MgCd2Sn2Te5 [I-4m2]; HISS; calculated band gap 0.55 eV
gamma-tellurium dioxide, ε_[100] = -1.2%, uniaxial; PBEsol+D3; calculated band gap 2.90 eV [experimental value: unstrained TeO2 (α, P41212): optical gap = 3.75 eV]
Ca6ZrSe8 [Fm-3m], -1.2% biaxial strain in the (111) plane; HISS; calculated band gap 2.86 eV
K6F4BrCl [C2/m, #12]; mTASK; calculated band gap 10.38 eV
ZrTe2S [P21/m, #11]; r2SCAN+D3(BJ); calculated band gap 0.00 eV
LiK2BiBr6 [R3, #146]; HISS; calculated band gap 4.33 eV
strontium zirconate [R-3c, #167]; r2SCAN; calculated band gap 4.25 eV
CaYC4 [Cmmm, #65]; HISS; calculated band gap 0.00 eV
ZnAl2SnAs4 [I-42m, #121]; r2SCAN; calculated band gap 1.26 eV
BaRaSe2 [P4/mmm], 1 + 1 superlattice; DD-r2SCANH; calculated band gap 3.65 eV
Ir4Cu3 [R3, #146], pressure: 20 GPa; optB86b-vdW; calculated band gap 0.00 eV
Na2InI3 [Immm, #71]; r2SCAN; calculated band gap 2.61 eV
Ba3InN3 [P63/m], on the lattice of Ba3GaN3; r2SCAN+SOC; calculated band gap 0.54 eV
NiZn2Si [I4/mmm, #139], at the lattice parameters of NiCu2Si; PBEsol; calculated band gap 0.00 eV
Y6Pt3Al2Ga [C2, #5]; HSE06; calculated band gap 0.00 eV
Ca2WS5 [C2]; HSE06; calculated band gap 1.65 eV
InRhPdZn [F-43m]; HSE06; calculated band gap 0.00 eV
AlCl3 [R-3], at 3 GPa; r2SCAN+D3(BJ); calculated band gap 5.92 eV
Ga2PN [P4/mmm], +2.4% biaxial strain in the (001) plane, other dimensions held; HSE06; calculated band gap 0.00 eV
copper aluminum diselenide [P42/m, #84], +2.25% biaxial (001) strain at constant perpendicular cell length; HSE06; calculated band gap 3.82 eV [experimental value: unstrained CuAlSe2 (chalcopyrite, I-42d): band gap = 2.7 eV (298 K)]
thallium arsenic selenide [R3m, #160], pressure: 0.5 GPa; PBEsol; calculated band gap 0.20 eV [experimental value: Tl3AsSe3 (R3m) at ambient pressure: band gap = 1.3 eV]
Au2Cu2TiS4 [I-42m, #121]; PBEsol; calculated band gap 0.81 eV
TiNbMoCu [F-43m, #216], under biaxial strain of -1% in the (001) plane; HSE06; calculated band gap 0.00 eV
LaScCu2O2Te2 [P4mm, #99]; HSE06; calculated band gap 1.08 eV